Computed values

With ωB97M-V/SMD//B3LYP-D4, we obtain for the aqueous Al(OH)F(H2O)-OAl(OH)2(H2O) + H3PO4 reaction (Al–O cleavage, Al2O3 cluster model) (3 additional explicit water molecules, 1 M etchant, pathway in which the metal first binds the incoming group) (remark: this method missed its lab check; the change with temperature is unreliable; the metal has fewer neighbors than in many solids, so may react far more easily than its film; the metal may hold too few waters; ωB97M-V's barriers on metals are below measured ones; forms with a further bridge, which can be much lower, were left out) a Gibbs energy barrier at 80 °C (largest rise from the reactants or any minimum reached first) of 62.1 kJ/mol, a log10 of the Eyring rate per bond in s⁻¹ (80 °C, 1 mol/L of etchant) of 3.7, a Gibbs energy barrier at 160 °C (largest rise from the reactants or any minimum reached first) of 63.9 kJ/mol and a log10 of the Eyring rate per bond in s⁻¹ (160 °C, 1 mol/L of etchant) of 5.3.